[r²SCAN+rVV10] CsSmHgTe3 (cesium samarium mercury telluride) (Cmcm): formation energy = -1.21 eV/atom
[DFT-r2SCAN] Hf-Cu-Au-Al compound Hf3CuAu2Al3 (P-62m): absorption of a small sphere in water (400 to 700 nm) = 13 μm²/μm³, absorption of a small sphere in water (700 to 1350 nm) = 4.2 μm²/μm³
[r²SCAN+rVV10] C12H9ClN2O4 (P-1): elastic constant (C44) = 9.8 GPa, elastic constant (C55) = 8.7 GPa, elastic constant (C66) = 10.2 GPa, elastic constant (C14) = -1.8 GPa, elastic constant (C15) = 7.3 GPa, elastic constant (C16) = -10.1 GPa
[DFT-r2SCAN] Ba-Ca-Zn compound BaCaZn3 (Cmcm): reflectance (450 nm) = 61 %, reflectance (550 nm) = 71 %, reflectance (633 nm) = 75 %, reflectance (650 nm) = 75 %
[r²SCAN+rVV10] Ba7AgGa5Se15 (P31c): electron density of states mass = 0.30 m_e, effective density of conduction states at 300 K = 4e+18 per cm³, distance to the next conduction band = 0.19 eV, hole mass = 2.5 m_e, hole density of states mass = 3.5 m_e, effective density of valence states at 300 K = 1.6e+20 per cm³
[r²SCAN+rVV10] La3SnSb (Cmmm): elastic constant (C44) = 30.3 GPa, elastic constant (C55) = 31.1 GPa, elastic constant (C66) = 33.1 GPa
[r²SCAN+rVV10] MnSbSe2 (P21/m): field gradient Vzz (Mn) = 1.42 ×10²¹ V/m², field gradient's asymmetry (Mn) = 0.92, quadrupole coupling size (Mn) = 11.3 MHz, highest NQR line (Mn) = 3.04 MHz, field gradient Vzz (Sb) = 26.0 ×10²¹ V/m², field gradient's asymmetry (Sb) = 0.30
[DFT-r2SCAN] La12Al5Sn (Immm): magnetic moment = 0.05 μB/atom